Simulation summary

Rb3PbNp2O9 (space group P-3m1) | r2SCAN | effective mass of electrons in the (001) plane: 7.8 mₑ
monoclinic C9H16O5 (space group P21, monoclinic) | r²SCAN+rVV10 | electron effective mass me* along the b direction: 1.2 mₑ | electron mass 4° off the a-axis: 2.1 mₑ | electron mass 4° off the ab-plane normal: 8.5 mₑ